Computed values

At the DFT-r2SCAN level, a (10-11) slab of V4Pt (R-3m, No. 166) (film 7.0 angstroms in thickness) shows a work function of 3.41 eV.

According to r2SCAN+SOC, the (110) surface of Ti2MoCu (P4/mmm) (4.5 Å film) has a work function of 4.29 eV.

According to DFT-PBEsol, a (11-20) slab of Cr2MoVN4 (P-6m2, No. 187) (film 4.1 angstroms in thickness) (remark: doubtful) has a work function of 4.11 eV.

At the BEEF-vdW level, the (110) surface of Sc3RhNi2 (P4/mmm) (4.4 Å film) shows a work function of 3.50 eV.